DFT results

Task: estimate the PBEsol result for Ru₃HfSc₂ (#164).
Answer: D(E) averaged from about 0.4 eV below to about 0.4 eV above E_F 0.678 states/eV per atom

Q: What does PBEsol give for ZnRuSc₄ (#123)?
A: The heat of formation is -0.3 eV atom⁻¹.

Q: What does r2SCAN+D3(BJ) give for a 2D form of Ti₂Hf₃S₂Se₈ (#12) (2 monolayers)?
A: The electron affinity χ is 5.4 eV.

Task: estimate the HSE06 result for BiLaKCsSe₄ (#10) (remark: doubtful).
Answer: conduction-band effective mass 0.31 m_e

Q: What does WC give for a (110) slab of GaCoRuV (#216) (4.1 Å thick film)?
A: The D(E) averaged from about 0.2 eV below to about 0.2 eV above E_F is 0.760 states/eV per atom and the maximum local spin moment is 0.001 μB.

Task: estimate the LDA result for Cd_Pd in Pd₂USi₂ (#69) (1-in-12 replacement).
Answer: D(E) averaged from about 0.4 eV below to about 0.4 eV above E_F 1.525 states/eV per atom, cell spin magnetic moment 0.000 μB and maximum local spin moment 1.877 μB

Q: What does rVV10 give for N_S (next to 2 Hf and 1 V) in VZrHf₂S₈ (#10) (1-in-16 replacement)?
A: The D(E) averaged from about 0.4 eV below to about 0.4 eV above E_F is 0.182 states/eV per atom, the spin polarization around the Fermi energy is 66.98 %, the cell spin magnetic moment is 1 μB and the maximum local spin moment is 0.895 μB.

Task: estimate the BEEF-vdW result for a neutral Ca-on-Cr antisite in CaCr2B6 (Immm) (27-atom cell, from the pure elements) (remark: doubtful: it includes the strain energy of another functional's geometry).
Answer: formation energy E_f 5.6 eV

Task: estimate the r2SCAN-L result for Al₃CuTi₂ (#156).
Answer: D(E) averaged from about 0.4 eV below to about 0.4 eV above E_F 0.702 states/eV per atom

Task: estimate the r2SCAN+rVV10 result for a (100) slab of NiCoLaP₂ (#119) (5.7 Å thick film).
Answer: E_vac − E_F 3.4 eV

Task: estimate the HSE06 result for a (10-10) film of Ca2Pd4InSn (about 8 Å thick, with Eu for the outermost Ca).
Answer: E_vac − E_F 3.3 eV

Task: estimate the BEEF-vdW result for Bi_Hg in HgCuAgSiSe₄ (#82) (1-in-4 replacement) (remark: doubtful).
Answer: cell spin magnetic moment 0.398 μB and maximum local spin moment 0.114 μB

Task: estimate the PBEsol result for a (101) slab of GaInTe₂ (#140) (13.0 Å thick film).
Answer: E_vac − E_F 4.2 eV

Q: What does HSE06 give for F substituting for O in Zr3NbO (R-3m) (1 in 7)?
A: The ΔE_sub is 2.4 eV.

Task: estimate the r2SCAN+rVV10 result for P_Si (next to 1 Al and 6 Mn) in Al₂Mn₃Si₃ (#2) (1-in-12 replacement) (remark: doubtful: the cells may be in different spin or electronic states, so their differences needn't come from the stated change).
Answer: D(E) averaged from about 0.4 eV below to about 0.4 eV above E_F 0.346 states/eV per atom, spin polarization around the Fermi energy -60.63 % and maximum local spin moment 2.314 μB

Task: estimate the HISS result for neutral V_Mn in a sheet of Mn₃RhTe₈ (cell size N_atoms = 36).
Answer: cell spin magnetic moment 22.25 μB and maximum local spin moment 3.936 μB

Q: What does HSE06 give for LaScO2Se (Cmcm)?
A: The volume per atom is 18 Å³/atom.

Q: What does LDA give for Te_As (next to 3 Sb) in BiSbAs₂ (#160) (1-in-14 replacement)?
A: The D(E) averaged from about 0.4 eV below to about 0.4 eV above E_F is 0.281 states/eV per atom.

Q: What does PET-MAD-S 1.6+D3(BJ) (machine-learned potential) give for a 2D form of Po₃Bi₂ (#166) (2 monolayers)?
A: The cleavage energy E_cl is 0.5 J m⁻².

Q: What does r2SCAN give for Ag_Mg in Au₂YMg (#194) (1-in-8 replacement)?
A: The ΔE_sub is 0.7 eV.

Task: estimate the r2SCAN result for the (100) surface of GaAl2As3 (Cmc21) (12.0 Å film).
Answer: electron affinity χ 3.8 eV

Q: What does BLYP give for Rh_Ag in 3R-InAgO₂ (1-in-7 replacement) (remark: doubtful: it includes the strain energy of another functional's geometry)?
A: The ΔE_sub is 1.5 eV.

Q: What does r2SCAN give for neutral Irᵢ in IrNiSr₃O₆ (#167) (44-atom supercell, elemental reference states)?
A: The formation energy E_f is 3.4 eV.

Q: What does AM05 give for a (100) slab of Ni₈Mo (#139) (3.7 Å thick film)?
A: The net magnetic moment μ is 0.3 μB per atom.